Simulation summary

Q: What does r2SCANh give for In3Al2P3As2 (Imm2)?
A: The calculated direct gap Eg,dir is 1.753 eV.

Q: What does DFT-PBEsol give for PtW (Pmma, No. 51)?
A: The frequency of the lowest Γ-point optical mode (negative values denote imaginary frequencies) is 90.76 cm^-1, the e-ph coupling constant is 0.374 and the electron mean free path at room temperature is 6.379 nm.